O vacancy with added H near the amorphous Al$_{2}$O$_{3}$/amorphous InGaZnO$_{4}$ interface, d$_{int}$ = 2.0 Å (in a-Al$_{2}$O$_{3}$, from interface #2); HSE06 (remark: one site in one model; a lower structure may be missing; the passivant doesn't stay bonded at the defect; a nearby site is lower; a lower state of another sort isn't counted; includes a wider rearrangement of the stack; not checked against measurements); binding energy (positive if bound) relative to interstitial H 5.2 Å into the amorphous Al2O3 (Fermi level at the VBM of amorphous InGaZnO4): 0.05 eV; binding energy (positive if bound) relative to interstitial H 5.2 Å into the amorphous Al2O3 (Fermi level at mid-gap of amorphous InGaZnO4): 0.05 eV; binding energy (positive if bound) relative to interstitial H 5.2 Å into the amorphous Al2O3 (Fermi level at the CBM of amorphous InGaZnO4): 0.05 eV